Calculated properties

r2SCAN+SOC run on rhombohedral Al2B2P3Sb [R3m, no. 160] finished: E_form = -0.24 eV/atom
optPBE-vdW run on tetragonal KNa2AsS4 [I-42m, no. 121] finished: E_form = -0.95 eV/atom
PBEsol run on rhombohedral Y2Ir3Zn intermetallic [R-3m, no. 166] finished: E_form = -0.70 eV/atom
PBEsol run on tetragonal V3Rh2Pt intermetallic [P4/mmm, no. 123] finished: E_form = -0.44 eV/atom
r2SCAN run on rhombohedral Hf2V3Co intermetallic [R-3m, no. 166] finished: E_form = -0.16 eV/atom
HSE06 run on hexagonal Ti6BAs2 [P-62m, no. 189] finished: E_form = -0.93 eV/atom
HSE06 run on cubic MoRu intermetallic [Pm-3m, no. 221] (remark: doubtful: it includes the strain energy of another functional's geometry) finished: E_form = 0.32 eV/atom
PBEsol run on monoclinic Ge2Sn2S3Se [Cm, no. 8] finished: E_form = -0.36 eV/atom